DFT results

- PbAlOsO6 (P312): r2SCAN effective mass of electrons 0.87 m₀
- α-KB₃H₈: r2SCAN m_h* along b 1.5 m₀, [101] hole mass 1.7 m₀, effective mass of holes at an angle of 3° to [101̄] 8.5 m₀
- C₃₂H₃₀Fe₂N₄O₂ (P1̄): HSE06 calculated band-gap energy 3.98 eV
- Na₂PSe₂S (C2/m): r²SCAN+rVV10 per-atom electron population of the occupied P(3p) states 3.0, per-atom electron population of the occupied Se(4p) states 4.7, DOS-weighted average of E − E_VBM over occupied Se 4p states -1.85 eV, per-atom electron population of the occupied S(3p) states 4.8, DOS-weighted average of E − E_VBM over occupied S 3p states -2.51 eV
- KCe2NbO6 (C2/m): r²SCAN+U average Bader volume of K 17.9 Å3, average Bader volume of Ce 17.9 Å3, average Bader volume of Nb 10.4 Å3, average Bader volume of O 15.0 Å3
- 15R-BaMnO3 (R-3m): r²SCAN+U calculated band-gap energy 2.36 eV
- TaMnPt₁₄ (P4/mmm): r2SCAN PDOS(E_F) of tantalum 5d orbitals per eV per atom of Ta 0.44, PDOS(E_F) of manganese 3d orbitals per eV per atom of Mn 0.30, PDOS(E_F) of platinum 5d orbitals per eV per atom of Pt 1.06
- Ti8PdAg3 (P4/mmm): r2SCAN C_abs/V of a small sphere in water (400–700 nm) 14 μm²/μm³, C_abs/V of a small sphere in water (700–1350 nm) 3.8 μm²/μm³
- Rb₄SiO₄ (C2/c): HSE06 calculated direct band gap 4.21 eV, calculated band gap in the presence of spin-orbit coupling 4.15 eV
- C₄H₁₂N₁₂Na₂O₆ (C2/m): r²SCAN+rVV10 electron DOS mass m_de 24 m₀, effective density of states in the conduction band at 300 K 2.9e+21 cm⁻³, energy separation to the next conduction band 0.70 eV, effective mass of holes 26 m₀, valence-band density-of-states effective mass 11 m₀, effective valence band density of states (300 K) 9.3e+20 cm⁻³
- KSi₂BO₆ (P2₁2₁2₁): r²SCAN with spin–orbit coupling valence-band spin splitting 2 meV, energy separation of the spin-split conduction bands 0.00 meV
- Ba₂Ag₂TeSeF₂ (P4mm): r2SCAN energy spacing of the two uppermost valence bands 0.00 eV